{"compound": "clean (001) surface of silicon with 2×1 periodicity", "system": "reaction Si2H6(g) → Si2H5* + H* (dissociative adsorption) at facing atoms of two dimer rows (bare Si and bare Si), 2.36 nm² simulation cell", "method": "transition-state theory on rev-vdW-DF2//r2SCAN+rVV10", "remark": "r2SCAN+rVV10 missed its lab check on barriers; a state with two lone dangling bonds may have a lower, spin-polarized form; the saddle may be that of another motion", "log10 of the rate in s⁻¹ per unoccupied site for gas-phase reactant at 1 Torr crossing the barrier at 600 °C": 4.4, "log10 of the rate in s⁻¹ per unoccupied site for gas-phase reactant at 1 Torr crossing the barrier at 800 °C": 4.0, "log10 of the rate in s⁻¹ per unoccupied site for gas-phase reactant at 1 Torr crossing the barrier at 1000 °C": 3.7}
{"compound": "silanol-terminated SiO2(101) in the α-cristobalite structure, α_OH = 4.9 OH/nm² (single silanols only)", "system": "reaction O-Zr(NEtMe)3* + NH3 → O-Zr(NH2)(NEtMe)2* + HNEtMe (co-reactant's ligand exchange; following O-H* + Zr(NEtMe)4 → O-Zr(NEtMe)3* + HNEtMe; the grafted Zr is bonded to one O and one OH of the surface), 1.63 nm² simulation cell", "method": "transition-state theory on ωB97M-V//r2SCAN+rVV10", "remark": "r2SCAN+rVV10 missed its lab check on barriers; a lower path may exist; the products lie above the transition state", "log10 of the rate in s⁻¹ per unoccupied site for gas-phase reactant at 1 Torr crossing the barrier at 100 °C": 3.7, "log10 of the rate in s⁻¹ per unoccupied site for gas-phase reactant at 1 Torr crossing the barrier at 200 °C": 3.2, "log10 of the rate in s⁻¹ per unoccupied site for gas-phase reactant at 1 Torr crossing the barrier at 300 °C": 3.0, "log10 of the rate in s⁻¹ per unoccupied site for gas-phase reactant at 1 Torr crossing the barrier at 400 °C": 2.8, "log10 of the rate coefficient in s⁻¹ for crossing the barrier out of the adsorbed state at 100 °C": 5.3, "log10 of the rate coefficient in s⁻¹ for crossing the barrier out of the adsorbed state at 200 °C": 6.8}
{"compound": "Si(001)-2x1:H containing one C atom in the subsurface position right below the reaction site", "system": "reaction Ge2H6(g) + H* → GeH3* + GeH4(g) (exchange with a surface group; the molecule's Ge atom gives one of its own H atoms to the leaving group, and takes the surface's) at a surface Si atom, 2.36 nm² simulation cell", "method": "transition-state theory on rev-vdW-DF2//r2SCAN+rVV10", "remark": "not checked against measurements", "log10 of the rate in s⁻¹ per unoccupied site for gas-phase reactant at 1 Torr crossing the barrier at 400 °C": -5.3, "log10 of the rate in s⁻¹ per unoccupied site for gas-phase reactant at 1 Torr crossing the barrier at 600 °C": -3.3, "log10 of the rate in s⁻¹ per unoccupied site for gas-phase reactant at 1 Torr crossing the barrier at 800 °C": -2.0, "log10 of the rate in s⁻¹ per unoccupied site for gas-phase reactant at 1 Torr crossing the barrier at 1000 °C": -1.1, "log10 of the rate coefficient in s⁻¹ for crossing the barrier out of the adsorbed state at 400 °C": 3.5, "log10 of the rate coefficient in s⁻¹ for crossing the barrier out of the adsorbed state at 600 °C": 5.9}
{"compound": "clean Ge(001)-2×1", "system": "reaction C2H4(g) → C2H4* (addition to dangling bonds; one C atom bonds to each site) at neighbouring atoms of two dimers in one row (bare Ge and bare Ge), 2.56 nm² cell", "method": "transition-state theory on rev-vdW-DF2//r2SCAN+rVV10", "remark": "r2SCAN+rVV10 missed its lab check on barriers", "log10 of the rate in s⁻¹ per unoccupied site for gas-phase reactant at 1 Torr crossing the barrier at 300 °C": 3.3, "log10 of the rate in s⁻¹ per unoccupied site for gas-phase reactant at 1 Torr crossing the barrier at 400 °C": 3.1, "log10 of the rate in s⁻¹ per unoccupied site for gas-phase reactant at 1 Torr crossing the barrier at 500 °C": 3.0, "log10 of the rate coefficient in s⁻¹ for crossing the barrier out of the adsorbed state at 300 °C": 9.5, "log10 of the rate coefficient in s⁻¹ for crossing the barrier out of the adsorbed state at 400 °C": 9.9, "log10 of the rate coefficient in s⁻¹ for crossing the barrier out of the adsorbed state at 500 °C": 10.2}
{"compound": "H-terminated Si0.5Ge0.5(100)-(2×1) with one H per dimer atom", "system": "reaction Si-H* + ZrCl4 → Si-ZrCl3* + HCl (ligand exchange on a hydrogen-ended surface), 1.22 nm² simulation cell", "method": "transition-state theory on r2SCAN+rVV10", "remark": "not checked against measurements; one random arrangement of the alloy; the products lie above the transition state", "log10 of the rate in s⁻¹ per unoccupied site for gas-phase reactant at 1 Torr crossing the barrier at 100 °C": -13.6, "log10 of the rate in s⁻¹ per unoccupied site for gas-phase reactant at 1 Torr crossing the barrier at 200 °C": -10.3, "log10 of the rate in s⁻¹ per unoccupied site for gas-phase reactant at 1 Torr crossing the barrier at 300 °C": -8.1, "log10 of the rate in s⁻¹ per unoccupied site for gas-phase reactant at 1 Torr crossing the barrier at 400 °C": -6.5, "log10 of the rate coefficient in s⁻¹ for crossing the barrier out of the adsorbed state at 100 °C": -8.2, "log10 of the rate coefficient in s⁻¹ for crossing the barrier out of the adsorbed state at 200 °C": -3.6}